Formula, Symmetry, System, Theory, Remark, Result
gas-phase reaction BHEt2 → BHEt + Et, -, -, CCSD(T)//PBE0-D3(BJ), not checked against measurements, reaction enthalpy for bond cleavage at 298 K 418.0 kJ/mol
the reaction Ti(NH3)Cl3* → Ti(NH2)Cl3* + H* on N/Ti-terminated TiN(100), -, -, r2SCAN+rVV10//rev-vdW-DF2, the same calculation in rev-vdW-DF2 missed its lab check, transition-state energy relative to the adsorbed reactant 0.47 eV
amorphous 1:3:6 indium-gallium-zinc oxide, -, "Zn atom (bonded to 4 O; 3.99 Å from the defect) at interstitial H (charge -1; as a hydroxyl; nearest metals Ga at 2.4 Å, Zn at 2.5 Å, Zn at 2.6 Å, Zn at 2.7 Å and Ga at 2.9 Å)", HSE06 on r2SCAN geometries, "such values missed their lab check; a learned potential made the glass; metals trap two of the electrons, and in HSE06 such forms are almost never as stable as charge +1; includes a lasting rearrangement of the glass", ⁶⁷Zn quadrupolar coupling constant C_Q -12.9 MHz
"HfO2(-111) (monoclinic, hydroxylated, 2.3 terminal OH nm⁻² + 2.3 bridging OH nm⁻²)", -, "C atom (in C9H17HfN2O3; bonded to H, 2 C and Hf; one of 5 alike) of the adsorbed product of the step O-Hf(C5H5)(NMe2)2* + O3 → O-Hf(C5H5)(NMe2)(NMeCH2-OOOH)* (earlier: HfCp(NMe2)3 binds at O-H and loses NMe2 as HNMe2), surface concentration Γ = 0.76 nm⁻²", r2SCAN ΔSCF on r2SCAN+rVV10 geometries, "its lab check passed, but had no case like this; the product may have lower forms", "C 1s binding energy (referenced to the vacuum level of the adsorbate-free surface, calibrated to one measured line) 289.68 eV"
bare (111) face of copper, -, "reaction HfCp(NMe2)3 → C11H22HfN3* + H* (by C-H scission; HfCp(NMe2)3 = (cyclopentadienyl)tris(dimethylamido)hafnium) at a full inhibitor layer of pivalic acid (bound by tBuCOOH → C5H9O2* + ½ H2; 3.4 per nm²), at a gas pressure of 10 Pa, in a 1.48 nm² simulation cell", transition-state theory on rev-vdW-DF2//r2SCAN+rVV10, "not checked against measurements; a product has no bond to the surface, and might desorb; an unconfirmed saddle; the inhibitors move aside, over an unknown barrier; with estimated vibrations", log10 of the rate constant of the reverse reaction in s⁻¹ at 250 °C 6.8
amorphous In-Ga-Zn oxide (In:Ga:Zn = 10:1:1), -, "O atom (bonded to 3 In; 3.95 Å from the defect) at interstitial H (charge -1; as a hydroxyl; nearest metals Zn at 2.3 Å, Ga at 2.4 Å, In at 2.6 Å, In at 2.6 Å and In at 2.9 Å)", r²SCAN, "such values missed their lab check; a learned potential made the glass; it may ionize in a larger cell; metals trap two of the electrons, and in HSE06 such forms are almost never as stable as charge +1; includes a lasting rearrangement of the glass", electric quadrupole coupling constant C_Q of the O-17 nucleus 5.12 MHz; quadrupolar asymmetry parameter ηQ 0.36
ditantalum silicide, "I4/mcm, tetragonal", "Si lattice sites left vacant at random, 6.2 defects per 100 lattice sites, i.e. 19% of the Si sublattice", GGA-PBEsol, -, minimum interatomic distance r_min for Si-Si pairs 2.44 Å; closest Si···Ta contact 2.53 Å; minimum interatomic distance r_min for Ta-Ta pairs 2.69 Å
gaseous [InBr3]2, -, name: indium tribromide dimer, ωB97X-D3(BJ), -, per-atom In Hirshfeld charge 0.45 e; least positive Hirshfeld partial charge among the bromine atoms -0.19 e; max. Hirshfeld charge on one Br atom -0.07 e
TaCl5 on an otherwise clean Ir(111) surface, -, "non-dissociative adsorption, θ = 0.98 nm⁻²", r2SCAN+rVV10, -, "Bader charge on the adsorbate (net, positive for electron loss) -0.22 e; work function shift upon adsorption 0.05 eV"
the gas-phase addition RuOF4 + HCl → Ru(OH)ClF4, -, -, ωB97X-D3(BJ), spin-contaminated, hydrogen–chlorine distance across the broken bond in the product 2.61 Å; residual H···Cl Mayer bond order in the product after cleavage of that bond 0.00; length of the newly formed Ru–Cl bond in the product 2.34 Å; Mayer bond order (MBO) of the newly formed Ru–Cl bond in the product 0.74; length of the newly formed H–O bond in the product 0.98 Å; Mayer bond order (MBO) of the newly formed H–O bond in the product 0.93
wurtzite AlN with 2.08% Hf on the cation sublattice and 2.08% C on the anion sublattice, -, "stress-free, Al47HfCN47 SQS supercell, one configuration", GGA-PBEsol, the same calculation in r2SCAN+rVV10 missed its lab check, k_t² 9.3 %
amorphous Al2O3 with 7.2×10¹⁴ OH/cm², -, "Mo(CO)6 adsorbed on a full inhibitor layer of isopropanol (bound by iPrOH + OH* → C3H7O* + H2O; 3.6 per nm²), at a gas pressure of 10 Pa, in a 1.11 nm² simulation cell", transition-state theory on HSE06-D3(BJ)//r2SCAN+rVV10, not checked against measurements; one patch of a glass that a learned potential made; the slab has a lower form; with estimated vibrations, "lg θeq for molecular adsorption at 250 °C, with no reactions considered -8.7"